Calculated properties

## Ag/W(110) (single adatom, 1.5% biaxial tensile strain)
transition-state theory on RPBE results
remark: not checked against measurements; the prefactor is assumed, and may be tenfold off
jump rate per path along the easiest diffusion direction at 25 °C: 1.1e+10 s⁻¹
jump rate per path along the easiest diffusion direction at 100 °C: 4.9e+10 s⁻¹
jump rate per path along the easiest diffusion direction at 250 °C: 2.9e+11 s⁻¹

## the reaction MoO2F2* → MoO2F* + F* on Mo(110) precovered with 10.7 F per nm², 1.12 nm² cell
RPBE//rev-vdW-DF2 results
remark: the layer rearranges into a higher form than its reference, and a lower one may exist; the layer has a lower arrangement that the search missed; the saddle has no imaginary mode on a rigid slab; an earlier saddle may be higher
intrinsic activation energy of the surface step, from the adsorbed reactant: 0.25 eV

## monoclinic HfO2, Ag atom occupying a Hf lattice site, charge -2, spin 1/2, about C1 symmetry, nucleus: O with 3 Hf at 2.13 to 2.19 Å and 1 Ag at 2.23 Å, 2.23 Å from the atom with the most spin
DD-PBE0 on HSE06 geometries results
a_iso(¹⁷O): -47.9 MHz
anisotropic part b of the ¹⁷O hyperfine interaction (A∥ = a_iso + 2b): -19.3 MHz
e²qQ/h for ¹⁷O: -1.52 MHz
local spin population from Voronoi analysis: 0.112 electrons

## C [No. 227], interstitial Mg, 1×10²⁰ cm⁻³ of defects in the -2 charge state, neglecting phonon-carrier scattering
r2SCAN + T-matrix and Boltzmann transport results
remark: this method missed its lab check on dopants that give free carriers
lattice thermal conductivity κL at 300 K with the defect modeled as a massless force-constant perturbation: 524 W/m-K

## gaseous PtF4I2
ωB97X-D3(BJ) results
total dipole moment: 0.01 D

## pristine AlN (10-10) facet, surface Al atom (bonded to 3 N, and to C of the adsorbate; 0.2 Å above the adsorbate-free surface's top heavy atom) beside reacted hexafluorobutadiene (split into 3 × F (on Al) and C4F3 (on Al and N)), surface concentration Γ = 1.08 nm⁻²
r2SCAN on r2SCAN+rVV10 geometries results
remark: other products may be lower
ground-state q_Bader(Al): 2.38 e
final-state partial charge on Al from Bader analysis, including the charge of the core hole: 2.60 e

## gas-phase oxidative addition TaHCp2 + CH4 → TaH2(CH3)Cp2
PW6B95-D3(BJ)//ωB97X-D3(BJ) results
remark: the same calculation in ωB97M-V missed its lab check on activation energies; strong spin-orbit coupling is left out
298 K activation enthalpy for the singlet channel measured from the separated-reactant asymptote: 22.8 kJ/mol

## gaseous PCl2(NEtMe), name: dichloro(ethylmethylamino)phosphine
binary-encounter-Bethe (BEB) theory on G0W0 levels//ωB97X-D3(BJ) results
remark: not checked against measurements
total electron ionization cross section at 70 eV: 21.4 Å²
total electron ionization cross section at 100 eV: 20.6 Å²
total electron ionization cross section at 200 eV: 16.0 Å²
total electron ionization cross section at 500 eV: 9.20 Å²
total electron ionization cross section at 1000 eV: 5.53 Å²

## amorphous InGaZnO4 surface carrying 6.9 × 10¹⁴ OH/cm², band of the bend of OH bonded to In and Zr (the 2nd highest in wavenumber of 3 such; one mode per cell) at the reacting site after the step O-ZrCl3* + H2O → O-ZrCl2(OH)* + HCl (earlier: ZrCl4 binds at O-H and loses Cl as HCl), 1.2 nm² surface cell
GGA-PBEsol results
remark: not checked against measurements; one small patch, and a learned potential made the glass; other bonds also changed, which the equation doesn't show; the product may have lower forms
IR intensity per cell with the field normal to the surface: 45 km/mol

## amorphous In-Ga-Zn oxide (In:Ga:Zn = 2:3:1), O atom (bonded to 2 In and 2 Zn; 2.46 Å from the defect) at interstitial H (charge -1; as H on metal; nearest metals Zn at 1.7 Å, Ga at 2.0 Å, In at 2.2 Å, In at 2.3 Å and Zn at 2.9 Å)
LAK on r2SCAN geometries results
remark: such values missed their lab check; a learned potential made the glass; usually not the lowest form at this charge
nuclear quadrupole coupling constant C_Q of ¹⁷O: 1.56 MHz

## SiH2I2 on Ru/Si-terminated CsCl-type RuSi(110) precovered with 14.4 Si atoms per square nanometre, supercell area of 0.97 nm²
rev-vdW-DF2 results
d(I–Si) in the adsorbate: 2.46 Å
d(Si–H) in the adsorbate: 1.49 Å

## freestanding (001)-oriented monoclinic HfO2 (P21/c) thin film with a thickness of 6 cation layers, dopants in the second cation layer: 2 Sc for Hf and 1 O vacancy in a bare 2×1 cell of 53 Å²
r2SCAN+rVV10 results
remark: not checked against measurements
ECN_av(Sc): 5.35
average Sc bond length: 2.085 Å
⟨q_Bader⟩ of Sc: 2.08 e
smallest scandium–scandium spacing: 3.87 Å
minimum distance between Sc and the oxygen vacancy: 2.22 Å
average change in host bond vectors far from the dopant sites: 0.02 Å

## H-passivated Si(110) surface with one H per top-layer Si, ordered monolayer of the alkene C14H28 (Si-H* + R-CH=CH2 → Si-CH2CH2R*, R = dodecyl), 2-molecule cell, 3.19 molecules/nm²
optB88-vdW on rev-vdW-DF2 geometries results
remark: this kind of calculation missed its lab check; such changes were mostly too negative
coating-induced work function change Δφ from the vacuum level shift under flat-band conditions: -0.53 eV

## non-crystalline In–Ga–Zn oxide with [In]:[Ga]:[Zn] = 1:3:2, Zn atom (bonded to 4 O; 3.73 Å from the defect) at an O vacancy with one H 2.2 Å away (charge -1; as H on metal; the missing O was bonded to 3 Ga; the metals nearest to the vacant site are Ga at 1.6 Å, Ga at 1.6 Å, Ga at 2.5 Å, Ga at 3.2 Å and Ga at 3.3 Å)
r2SCAN meta-GGA results
remark: such values missed their lab check; a learned potential made the glass; metals trap two of the electrons, and in HSE06 such forms are almost never as stable as charge +1
electric quadrupole interaction constant C_Q(⁶⁷Zn): -8.1 MHz
quadrupolar asymmetry: 0.72

## an extra In atom in amorphous Ni50Ta50, relaxed from the largest voids, mean over sites
r2SCAN meta-GGA results
remark: a learned potential made the glass
Bader charge of In at the saddle point of the lowest-barrier hop: -0.14 e
In Bader volume in the transition state for the lowest-barrier migration hop: 17.7 Å3
magnetic moment of In at the saddle point of the lowest-barrier hop: 0 Bohr magnetons
distance from In to its nearest atom at the easiest hop's saddle: 2.44 Å

## non-crystalline In–Ga–Zn oxide with [In]:[Ga]:[Zn] = 1:1:2, O atom (of a hydroxyl; neighbours Zn at 2.04 Å (which has 4 O), Zn at 2.07 Å (4 O), In at 2.36 Å (5 O); H at 0.966 Å; 0.97 Å from the defect) at an O vacancy holding two H (charge +2; as one H on metal and a hydroxyl; the missing O was bonded to 1 In, 1 Ga and 2 Zn; nearest metals Zn at 2.0 Å, Zn at 2.0 Å, In at 2.2 Å, Ga at 2.4 Å and Zn at 3.4 Å)
HSE06 ΔSCF on r2SCAN geometries results
remark: a learned potential made the glass; without the cell's charged background, about 0.2 eV higher per unit of positive charge
O 1s core-level shift (CLS) from the mean O binding energy in the pristine film: 1.94 eV

## surface-bound F atom on a slab of NiSi(010) with Ni and Si in the top layer, axes b < a < c, the most weakly bound atom of an adsorbed layer of 10.4 F atoms/nm² (6 per cell), with the others left on the surface, most stable site
rev-vdW-DF2 results
remark: metastable, as a structure with a displaced host atom lies lower
wavenumber ν̃ of the lowest of three localised fluorine vibrations in a static lattice: 207 cm-1
middle of three vibrational eigenfrequencies with only the F atom free to move: 215 cm-1
highest of three vibrational eigenfrequencies with only the F atom free to move: 587 cm-1

## the reaction SiHI2* → SiHI* + I* on Co/Si-terminated CoSi2(110)
RPBE//rev-vdW-DF2 results
intrinsic activation energy of the surface step, from the adsorbed reactant: 0.12 eV

## fluorinated (-111) facet of m-ZrO2 carrying 18.0 F per square nanometre, reaction Zr* + CO(g) → Zr(CO)* at a top Zr atom (originally bonded to 6 F; already out on the surface, 6.4 Å from its lattice site), for a reconstructed variant of the surface, lateral cell area 1.33 nm²
ωB97M-V//r2SCAN+rVV10 results
remark: not checked against measurements; a state may be metastable; the surface has many rebuilt forms, and lower ones may exist; the surface is metastable, as it has a lower form
reaction energy for uptake of the ligand: -0.57 eV

## pristine α-Al2O3(1-102), etch step SF4(g) → F (on 1 Al) + SF3 (on 1 O) (SF4 breaking its S-F bond), cell area 1.22 nm²
r2SCAN+rVV10 results
ΔZPE of reaction, from isolated reactants to product: 0.01 eV

## Ta2C [P-3m1], Ga on C's site, rich limits set by the pure elements or spontaneous vacancies, ignoring other compounds
RPBE on r2SCAN geometries results
remark: not checked against measurements
solution energy of Ga under Ta-rich conditions, relative to bulk Ga: 3.68 eV
solution energy of Ga under C-rich conditions, relative to bulk Ga: 5.66 eV

## the aqueous cleavage of the Si-N bond of SiF3-N(SiH3)2 (a cluster model of silicon nitride) by HF, 6 further explicit waters, etchant at 1 mol/L, associative path
LC-ωPBE-D3(BJ)/SMD//B3LYP-D4 results
remark: this method missed its lab check; the change with temperature is unreliable; ωB97M-V's Si-N barriers are far below those from measured etch rates
log10 k (Eyring, per bond, k in s⁻¹, 80 °C, 1 M etchant): 6.5

## zinc-blende SiGe [F-43m], P on Ge's site next to interstitial O, an ordered alloy, charge 0, spin 1/2, about Cs symmetry, nucleus: Ge with 4 Si at 2.40 to 2.41 Å, 7.86 Å from the atom with the most spin, mean of 4 alike
DD-PBE0 on HSE06 geometries results
remark: this charge is never the stable one; probably depends on the cell's size; sensitive to the k-mesh
local spin population from Voronoi analysis: 0.009 electrons

## O vacancy near the interface of monoclinic HfO2(001) on amorphous SiO2, 6.0 Å into the amorphous SiO2 from interface 1, total charge 0, reaction: Si-Si + HCl → Si-Cl + H-Si
RPBE + transition-state theory with a kT/h prefactor results
remark: one path at one site in one model; the reactants have a lower arrangement; not checked against measurements
log₁₀ of the forward reaction rate (s⁻¹) including zero-point energy at 125 °C: -2.0
log₁₀ of the forward reaction rate (s⁻¹) including zero-point energy at 400 °C: 4.3

## a single Sn adatom at an A step (with a square microfacet) of Re(0001)
GGA-PBEsol results
remark: the same calculation in r2SCAN+rVV10 missed its lab check on barriers
Ea for hopping on the upper terrace: 0.031 eV
energy barrier for hops parallel to the step, at its lower edge: 0.580 eV
barrier for adatom descent by rolling over the step edge, from the upper-edge site: 0.230 eV
ES barrier for descent by hopping, E_saddle(step) − E_saddle(terrace): 0.307 eV
Ea for step descent by exchange (initial state at the upper step edge): 0.614 eV
saddle-point energy for step descent by exchange relative to the terrace-diffusion saddle point: 0.692 eV

## planar-constrained hexagonal h-AlN with 16.7% of the cations replaced by Mg and 16.7% by Ti, Al32Mg8Ti8N48 SQS supercell, one configuration, coherent with wurtzite (0001) at +2% biaxial strain
HSE06 on r2SCAN+rVV10 geometries results
remark: not checked against measurements
energy referenced to the wurtzite film: 126.0 meV per formula unit

## dissociation of SiBrI3* into SiI3* and Br* on the Si-terminated HfSi(210) surface (lattice parameters b < c < a)
rev-vdW-DF2 results
remark: this method missed its lab check; it probably has a faster way to split; a reactant or product has no intact minimum
apparent activation energy relative to the gas-phase reactant: -3.28 eV

## gas-phase insertion TaH3Cp2 + SiHCl → TaH2(SiH2Cl)Cp2
ωB97X-D3(BJ) results
activation entropy ΔS‡ at 298 K and 1 bar for the singlet pathway from isolated reactants: -169.5 J/(mol K)
ΔZPE‡ (singlet, relative to separated reactants): 8.8 kJ/mol

## CH2CH(CH)O adsorbed on Ir(100)
rev-vdW-DF2 results
minimum adsorbate–surface C–Ir distance: 2.02 Å
minimum adsorbate–surface O–Ir distance: 2.04 Å
longest C–H bond in the adsorbed species: 1.11 Å
adsorbate C–C bond length: 1.52 Å
d(C–O) in the adsorbate: 1.48 Å

## single Mn atom adsorbed at the B step edge (triangular microfacet) of Hf(0001)
transition-state theory on PBEsol results
remark: the same calculation in r2SCAN+rVV10 missed its lab check on barriers; functionals disagree on its spin; only a scale, as the barrier is under 3 kT
k_edge per path for hopping along the step foot (T = 25 °C): 5e+11 s⁻¹
k_edge per path for hopping along the step foot (T = 100 °C): 7.2e+11 s⁻¹
k_edge per path for hopping along the step foot (T = 250 °C): 1.1e+12 s⁻¹
k_edge per path for hopping along the step foot (T = 400 °C): 1.4e+12 s⁻¹

## pristine TiN (100) facet, surface N atom (bonded to 5 Ti, and to B of the adsorbate; 0.1 Å below the adsorbate-free surface's top heavy atom) beside the adsorbed product of the step BH3 → BH2* + H*, surface concentration Γ = 0.86 nm⁻²
r2SCAN on r2SCAN+rVV10 geometries results
remark: the product may have lower forms
ground-state q_Bader(N): -2.11 e
final-state partial charge on N from Bader analysis, including the charge of the core hole: -1.71 e

## uncoated rutile-phase GeO2(110), ordered monolayer of the carboxylic acid C19H38O2 (R-COOH → RCOO* + H*, R = octadecyl, H* on a surface anion), 1-molecule cell, 2.8 molecules/nm²
rev-vdW-DF2 results
remark: this kind of calculation missed its lab check; sensitive to the slab's thickness
SAM thickness (uncoated surface's top atom to molecules' top atom, H atoms excluded): 13.0 Å